First-principles data

Crystal, Space group, Theory, K_0 [GPa], experiment
Na (sodium), "Im3̄m, no. 229", PBE+D3, 9, bulk modulus = 6.42 GPa
hedenbergite (CaFeSi₂O₆), -, "HSE06+D3, Reuss's bound, as under hydrostatic pressure", 118, "bulk modulus = 119 GPa (hedenbergite, powder, isothermal, pressure derivative assumed 4, static compression)"